DFT results

DFT (PBEsol) gives MgZrRu4 [F-43m] (on the lattice of MgZrFe4) a lowest optical-branch frequency at the BZ center (negative for an imaginary mode) of 83.33 cm^-1.
PET-OMat-S (machine-learned potential) predicts that ordered CuS₀.₅Te₀.₅ [#115] has a lowest optical-branch frequency at the BZ center (negative for an imaginary mode) of 73.67 cm^-1.
r2SCAN meta-GGA predicts that Zn₃STe₂ [#21] has a lowest optical-branch frequency at the BZ center (negative for an imaginary mode) of 51.34 cm^-1, a directionally averaged lattice thermal conductivity κ_L at room temperature of 3.123 W/(m K) and a lattice thermal conductivity (κ_xx + κ_yy + κ_zz)/3 at room temperature with one isotope per element of 3.156 W/(m K).
HSE06 hybrid DFT predicts that KSnH [#40] (ε_biax = -3% in the (001) plane, all other strains zero) has a lowest optical-branch frequency at the BZ center (negative for an imaginary mode) of -31.00 cm^-1.
MACE-MPA-0 (machine-learned potential) predicts that Ge₆SiC [#160] (uniaxial [0001] strain of +1%, laterally clamped) has a lowest optical-branch frequency at the BZ center (negative for an imaginary mode) of 48.67 cm^-1.
BEEF-vdW gives TiFeCoSi [#216] (using the CrFeCoSi cell parameters) a lowest optical-branch frequency at the BZ center (negative for an imaginary mode) of 269.5 cm^-1.
PET-OMAD-S (machine-learned potential) gives MnCo [#51] a lowest optical-branch frequency at the BZ center (negative for an imaginary mode) of 166.7 cm^-1.
DFT (PBEsol) predicts that CdGa4P4Se [R3m] (+0.5% uniaxial strain along [0001]) has a lowest optical-branch frequency at the BZ center (negative for an imaginary mode) of 35.79 cm^-1.
SevenNet-0 (machine-learned potential) predicts that ZnCrF₆ [#148] has a lowest optical-branch frequency at the BZ center (negative for an imaginary mode) of 65.37 cm^-1.
r2SCAN meta-GGA predicts that tetragonal tungstic oxide [#130] (remark: doubtful) has a lowest optical-branch frequency at the BZ center (negative for an imaginary mode) of -132.0 cm^-1.
PET-OMat-S (machine-learned potential) gives Ti₂Au₃Ag [#99] a lowest optical-branch frequency at the BZ center (negative for an imaginary mode) of 63.39 cm^-1.
EAM (force field) gives TiCuAl [#194] (remark: doubtful: it relaxed to a cell whose proportions differ from the given one's by over 8%) a lowest optical-branch frequency at the BZ center (negative for an imaginary mode) of -54.68 cm^-1.
r²SCAN+rVV10 predicts that AlBN₂ [#8] ((001) in-plane biaxial strain of +0.75%) has a lowest optical-branch frequency at the BZ center (negative for an imaginary mode) of 251.3 cm^-1, a directionally averaged lattice thermal conductivity κ_L at room temperature of 207.0 W/(m K) and a lattice thermal conductivity (κ_xx + κ_yy + κ_zz)/3 at room temperature with one isotope per element of 213.9 W/(m K).
r2SCAN meta-GGA gives Mg2AgGaTe4 [I-42m] (+3% uniaxial strain along [001]) a lowest optical-branch frequency at the BZ center (negative for an imaginary mode) of 41.38 cm^-1.
DFT-LDA gives LaAgCdSb2 [P3m1] a lowest optical-branch frequency at the BZ center (negative for an imaginary mode) of 42.61 cm^-1.
MACE-MPA-0 (machine-learned potential) gives AgScGeO₄ [#82] a lowest optical-branch frequency at the BZ center (negative for an imaginary mode) of 55.34 cm^-1.